When a recoiling P atom in GaP (space group F-43m) (bonded to 4 Ga, 144-atom cell at 0 K, kicked about 3° off [111], 68° from pointing at a bonded neighbour, on a line that passes 2.0 Å from the Ga atom 4.0 Å ahead, one trajectory after a recoil of 11.9 eV) is calculated with r²SCAN molecular dynamics, the PKA displacement at t = 435 fs is 3.73 Å and the PKA displacement at t = 651.94 fs is 3.46 Å. We ran binary-encounter-Bethe (BEB) theory on Hartree-Fock orbitals with an ωB97M-V threshold on gaseous BCl2(hfac) (name: dichloro(hexafluoroacetylacetonato)borane) (remark: not checked against measurements) and found that its electron-impact ionisation rate coefficient for Maxwellian electrons at kT = 2 eV is 1.9e-16 m³/s, its electron-impact ionisation rate coefficient for Maxwellian electrons at kT = 3 eV is 2e-15 m³/s, its electron-impact ionisation rate coefficient for Maxwellian electrons at kT = 5 eV is 1.6e-14 m³/s and its electron-impact ionisation rate coefficient for Maxwellian electrons at kT = 10 eV is 1e-13 m³/s. We ran r²SCAN molecular dynamics on the recoil ejection of TiO from the surface of clean TiN(100) after substituting O for N at 8.4 nm⁻² (E_kick = 10.32 eV away from the surface along its normal, on TiO as a whole incl. bridging ligands, single run, 2 Ti-N, 2 Ti-O and 4 O-Ti anchoring bonds, Ti 0.36 Å below the topmost atom, 0.71 nm² cell, 0 K) and found that its change in potential energy ΔU at t = 9.54 fs is 1.20 eV, its change in potential energy ΔU at t = 20.12 fs is 2.80 eV, its change in potential energy ΔU at t = 31.69 fs is 4.14 eV, its change in potential energy ΔU at t = 44.69 fs is 5.48 eV, its change in potential energy ΔU at t = 62.43 fs is 6.83 eV and its change in potential energy ΔU at t = 82.05 fs is 7.77 eV. We ran r2SCAN on interstitial Y in amorphous Ni55W45 (relaxed from the largest voids, site-averaged) (remark: this method missed its lab check; a learned potential made the glass; other atoms move most in some hops; single hops understate the barrier to diffusion) and found that its minimum migration energy for one hop is 2.31 eV. We ran rev-vdW-DF2 on the band of the O-H stretch of hydrogen-bonded OH bonded to Si (the higher in wavenumber of 2 such; one mode per cell) at the reacting site after the step O-H* + O-Hf(OH)3* → (O)2Hf(OH)2* + H2O (earlier: HfCl4 binds at O-H and loses Cl as HCl, then H2O replaces the grafted group's Cl with OH, releasing HCl (three times)) on a-SiO2 (4.1 OH/nm²) (cell area 1.5 nm²) (remark: not checked against measurements; one small patch, and a learned potential made the glass; the product may have lower forms) and found that its IR intensity per cell with the field normal to the surface is 9.6 km/mol. When a Si atom (in SiH3; bonded to 3 H, and to Pt of the surface) of the adsorbed product of the step SiH4 → SiH3* + H* on bare Pt(111) (coverage 0.94 per nm²) is calculated with r²SCAN+rVV10 (remark: the program warned about the relaxation's electronic state; the product may have lower forms), the r(Si-H) is 1.49 Å, the Si–Pt(surf) bond length is 2.31 Å and the vertical distance above the highest heavy atom of the adsorbate-free surface is 2.4 Å. When an O atom (bonded to 2 In and 2 Zn; 2.83 Å from the defect) at an O vacancy holding one H (charge +1; as H on metal; the missing O was bonded to 2 Ga and 1 Zn; nearest metals Ga at 1.7 Å, Zn at 2.1 Å, Ga at 2.8 Å, Zn at 2.9 Å and In at 3.4 Å) in amorphous In-Ga-Zn oxide (In:Ga:Zn = 2:1:2) is calculated with r2SCAN (remark: not checked against measurements; a learned potential made the glass; includes a lasting rearrangement of the glass; without the cell's charged background, about 0.2 eV higher per unit of positive charge; with the core hole its sign may differ), the initial-state O 1s core-level binding energy shift relative to the O average in the defect-free film is -0.03 eV and the initial-state ΔBE(O 1s) vs. the same atom without the defect is 0.11 eV. When substitutional Nb at a lattice site 5.2 Å below the ferromagnetic Ni(100) surface is calculated with rev-vdW-DF2 (remark: this method missed its lab check on pure metals), the E_f(Nb_Ni) vs. solid Nb and FM bulk Ni is -0.79 eV. We ran optB86b-vdW on r²SCAN geometries on sodium in an interstitial position in niobium carbide (space group Fm-3m, no. 225) (remark: not checked against measurements; it pushes an atom of C off its site) and found that its heat of solution of Na from bulk sodium is 9.22 eV. We ran r²SCAN on HSE06 geometries on the oxygen–oxygen complex (O_i–O_i) in cubic yttrium oxide (space group Ia-3, no. 206) (charge -1, spin 1/2, about C1 symmetry, nucleus: O with 1 O at 1.46 Å and 3 Y at 2.21 to 2.39 Å, part of the defect, 5.63 Å from the atom with the most spin) (remark: this charge is never the stable one) and found that its nuclear quadrupole coupling constant of ¹⁷O is -18.2 MHz and its net spin within the atom's Voronoi cell is 0.001 electrons. When the band of the antisymmetric Hf-O stretch of O bonded to three Hf (the 3rd highest in wavenumber of 3 such; one mode per cell) at the reacting site before the step O-H* + (O)2HfCl2* → (O)3HfCl* + HCl (earlier: HfCl4 binds at O-H and loses Cl as HCl, then the grafted group loses Cl as HCl to another O-H; one surface proton had also moved) on HfO2(001) (monoclinic, hydroxylated, 7.6 bridging OH/nm²) (cell area 1.1 nm²) is calculated with rev-vdW-DF2, the avg. bond length (stretching bonds) is 2.006 Å. We ran HISS on the oxygen vacancy with an added hydrogen atom near the interface of Al2O3 deposited on GaN(0001) (a-Al2O3/GaN(0001) Ga-face, interface 1, 4.8 Å into the a-Al2O3) (remark: one site in one model; not checked against measurements) and found that its binding energy with respect to atomic H (positive = exothermic binding), q = +1 → +1 is 3.80 eV and its binding energy with respect to atomic H (positive = exothermic binding), q = 0 → 0 is 1.46 eV. We ran RPBE//r²SCAN+rVV10 on the etch step *AlF2 + *N + HF(g) + H2O(g) → *AlF2-F + *N-H + H2O(g) (HF splitting its H-F bond over AlF2 and N, with H2O as the proton's relay) on AlN(0001) bearing 0.75 F per topmost Al (1.00 nm² surface cell) (remark: not checked against measurements; the polar slab has an unscreened field) and found that its co-adsorption energy of the two reactant molecules (negative if bound) is -2.87 eV. We ran r²SCAN+rVV10 on a single carbon atom on the (111) face of rhodium (remark: not checked against measurements; the slab's magnetism may be an artefact) and found that its Eb of the adatom relative to the free atom (negative = bound) is -7.357 eV. When the decomposition of Si3H8* to SiH3SiHSiH3* + H* over Co/Si-terminated CoSi(100) in the presence of coadsorbed PF3 (4.3 nm⁻²) (surface cell area 1.17 nm²) is calculated with r²SCAN+rVV10//rev-vdW-DF2 (remark: the same calculation in rev-vdW-DF2 missed its lab check on clean surfaces' barriers; the slab's lower magnetic state isn't used; further bonds break past the saddle), the forward barrier Ea,fwd, referenced to the adsorbed reactant is 1.24 eV and the saddle-point energy with respect to the gaseous reactant is -0.14 eV. We ran B2GP-PLYP-D3(BJ)//ωB97X-D3(BJ) on the gas-phase dissociative ionization e⁻ + AlCl2(iPr-amd) → AlCl2 + iPr-amd⁺ (rearranged) + 2 e⁻ (iPr-amd: N,N'-diisopropylacetamidinato) (remark: not checked against measurements) and found that its thermochemical threshold Eth(0 K) is 10.97 eV. We ran optB88-vdW on rev-vdW-DF2 geometries on an ordered monolayer of the carboxylic acid C7H5F9O2 (R-COOH → RCOO* + H*, R = 1H,1H,2H,2H-perfluorohexyl, H* on a surface anion) on pristine (001) facet of monoclinic-phase WO3 (coverage 1.84 molecules nm⁻², 1 per surface cell) (remark: this kind of calculation missed its lab check; such changes were mostly too negative; protons moved, so the layer isn't quite the equation's product) and found that its Φ_coated − Φ_uncoated (step in E_vac at zero band bending) is -1.07 eV. We ran HISS on interstitial O near the interface of amorphous HfO2 on amorphous InGaZnO4 (0.7 Å into the amorphous InGaZnO4 from interface 2, bonded to 1 Hf + 1 In + 1 O at charge +1, bonded to 2 Hf + 1 In at charge -2) (remark: one site in one model; the same calculation in HSE06 missed its lab check) and found that its defect effective U parameter centered on charge state 0 is 1.57 eV. We ran PBEsol (partly with r²SCAN force constants) + T-matrix and Boltzmann transport on substitutional potassium on the gallium site in β-gallium oxide (q = -2 defects on Ga(oct) sites at 1E20/cm³, excl. free-carrier scattering) (remark: the same calculation in r2SCAN missed its lab check on dopants that give free carriers; the defect's scattering is probably a little low) and found that its average defect scattering rate of 1.5 THz phonons from the force-constant difference alone is 8.3 ns⁻¹, its average defect scattering rate of 2 THz phonons from the force-constant difference alone is 82 ns⁻¹, its average defect scattering rate of 3 THz phonons from the force-constant difference alone is 110 ns⁻¹, its average defect scattering rate of 4 THz phonons from the force-constant difference alone is 110 ns⁻¹ and its average defect scattering rate of 6 THz phonons from the force-constant difference alone is 96 ns⁻¹. We ran PBEsol ΔSCF on r²SCAN+rVV10 geometries on a surface Ti atom (bonded to 8 Si, and to F of the adsorbate; 0.1 Å above the adsorbate-free surface's top heavy atom; one of 2 alike) beside intact adsorbed TiF4 on bare C54-phase TiSi2(001) (coverage = 0.64/nm2) (remark: its lab check passed, but had no case like this; the thin slab distorts; the surface is metastable, as it has a lower form; its calibration, in a metal, may not carry over) and found that its EB(Ti 2p3/2) (EF = 0, calibrated to one experimental line) is 454.22 eV. When MoO2(acac)2 adsorbed on Mo(110) precovered with 9.1 CO per nm² (1.75 nm² cell, acac: acetylacetonate) is calculated with rev-vdW-DF2, the q_ads (Bader) is -1.07 e, the ΔWF on adsorption is -1.82 eV and the highest harmonic vibrational frequency of the adsorbate is 3123 cm⁻¹. When the 12 O atoms (those within 4 Å of the defect) at an O vacancy (charge +2; the missing O was bonded to 2 In and 2 Zn; nearest metals Zn at 2.1 Å, In at 2.2 Å, In at 2.6 Å, Zn at 2.8 Å and Zn at 3.1 Å) in amorphous InGaZnO_x (In/Ga/Zn molar ratio 5/1/6) is calculated with r2SCAN (remark: not checked against measurements; a learned potential made the glass; without the cell's charged background, about 0.2 eV higher per unit of positive charge), the average O 1s XPS binding-energy shift (initial-state approximation, referenced to the same atoms without the defect) is 0.35 eV. We ran rev-vdW-DF2 on the band of the C-H stretch of CH3 bonded to Ru and Si (the lower in wavenumber of 2 such; 2 modes per cell) at the reacting site before the step SiMe3* → SiMe2* + Me* (earlier: SiMe3(NMe2) dissociates at its bond to NMe2) on Ru(0001) (clean) (cell area 1.0 nm²) (remark: such values missed their lab check in r2SCAN+rVV10) and found that its ω_harm (intensity-weighted mean) is 2536 cm⁻¹. When interstitial Ca in Ta5N6 (space group P63/mcm) is calculated with RPBE on r²SCAN geometries (remark: not checked against measurements), the heat of solution of Ca from bulk calcium is 0.55 eV.